orthorhombic AgF5Mg2 (Cmcm, no. 63) / r²SCAN / ΔEf -3.12 eV atom⁻¹
triclinic BaBi15O48Ti12 (P1, no. 1) / r²SCAN / ΔEf -2.33 eV atom⁻¹
Mn7AuN2 (P4/mmm) / r²SCAN / ΔEf -0.41 eV atom⁻¹
cubic BiNi4Sc (F-43m, no. 216) / r²SCAN / ΔEf -0.21 eV atom⁻¹
cubic Ag2InZr (Fm-3m, no. 225) / r²SCAN / ΔEf -0.16 eV atom⁻¹
K2Zn3RhF12 (C2/m) / r²SCAN / ΔEf -2.45 eV atom⁻¹
tetragonal B2Rh5ZnZr2 (P4/mbm, no. 127) / r²SCAN / ΔEf -0.83 eV atom⁻¹
triclinic C15H14BrNO (P1, no. 1) / r2SCAN+rVV10 / ΔEf -0.06 eV atom⁻¹